With r2SCAN, we obtain for Al8 Fe4 Y1 (#139) a stiffness coefficient c$_{11}$ of 279 GPa, a stiffness coefficient c$_{12}$ of 36.0 GPa, a stiffness coefficient c$_{13}$ of 41.9 GPa, a stiffness coefficient c$_{33}$ of 263 GPa, a stiffness coefficient c$_{44}$ of 71.4 GPa and a stiffness coefficient c$_{66}$ of 78.6 GPa. With r2SCAN+U, we obtain for Ca1 F6 V1 (#2) a stiffness coefficient c$_{44}$ of 29.0 GPa, a stiffness coefficient c$_{55}$ of 27.1 GPa, a stiffness coefficient c$_{66}$ of 18.3 GPa, a stiffness coefficient c$_{14}$ of -14.5 GPa, a stiffness coefficient c$_{15}$ of 7.4 GPa and a stiffness coefficient c$_{16}$ of 0.5 GPa. With r2SCAN, we obtain for Pb6B10O21 (P-1) a stiffness coefficient c$_{45}$ of -1.7 GPa, a stiffness coefficient c$_{46}$ of -12.7 GPa and a stiffness coefficient c$_{56}$ of 11.9 GPa. With r2SCAN, we obtain for O12 S1 Si2 Ta2 (#9) a stiffness coefficient c$_{46}$ of -12.4 GPa.